HSE06 run on cristobalite-like germanium diselenide (I-42d, No. 122), Cr at the Ge position, with the pure elements as reservoirs (remark: a hybrid suits this metal reservoir poorly; not checked against measurements) finished: energy of defect formation with the Fermi level at the gap centre = 0.09 eV, most stable charge state with the Fermi level at midgap = -1 e, formation energy at the VBM for charge state +1 = 0.36 eV, formation energy at the VBM for charge state 0 = 0.39 eV, formation energy at the VBM for charge state -1 = 1.33 eV, formation energy at the VBM for charge state -2 = 3.22 eV
HSE06 run on GeSi3 (P-4m2, No. 115), Hf at the Ge position, an ordered alloy, with the pure elements as reservoirs (remark: a hybrid suits this metal reservoir poorly; not checked against measurements) finished: energy of defect formation with the Fermi level at the gap centre = 2.48 eV, most stable charge state with the Fermi level at midgap = 0.00 e, formation energy at the VBM for charge state 0 = 2.48 eV
r2SCAN with HSE06 band edges run on rutile magnesium fluoride, Zr at the Mg position, with the pure elements as reservoirs (remark: an unsure finite-size correction; not checked against measurements) finished: energy of defect formation with the Fermi level at the gap centre = 0.33 eV, most stable charge state with the Fermi level at midgap = 2 e
r2SCAN with HSE06 band edges run on Al7BN8 (Cm, No. 8), Zr at the B position, an ordered alloy, with the pure elements as reservoirs (remark: not converged with the cell's size; not checked against measurements) finished: energy of defect formation with the Fermi level at the gap centre = -2.41 eV, most stable charge state with the Fermi level at midgap = 1 e
rev-vdW-DF2 with HSE06 band edges run on cubic boron phosphide, Cl interstitial defect, with the pure elements as reservoirs (remark: a lower state may be missing; not checked against measurements) finished: energy of defect formation with the Fermi level at the gap centre = 7.19 eV, most stable charge state with the Fermi level at midgap = 1 e
r2SCAN with HSE06 band edges run on cubic indium(III) oxide, H interstitial defect, with the pure elements as reservoirs (remark: a lower state may be missing; not checked against measurements) finished: energy of defect formation with the Fermi level at the gap centre = -1.28 eV, most stable charge state with the Fermi level at midgap = 1 e
HSE06 run on wurtzite BeO (P63mc), Hf on Be's site, with the pure elements as reservoirs (remark: a hybrid suits this metal reservoir poorly; not checked against measurements) finished: energy of defect formation with the Fermi level at the gap centre = 5.19 eV, most stable charge state with the Fermi level at midgap = 2 e, formation energy at the VBM for charge state +2 = -4.37 eV, formation energy at the VBM for charge state +1 = 1.23 eV, formation energy at the VBM for charge state 0 = 7.99 eV, formation energy at the VBM for charge state -1 = 15.80 eV
r2SCAN with HSE06 band edges run on B4 zinc oxide, Pd at the Zn position, with the pure elements as reservoirs (remark: not checked against measurements) finished: energy of defect formation with the Fermi level at the gap centre = 4.14 eV, most stable charge state with the Fermi level at midgap = 1 e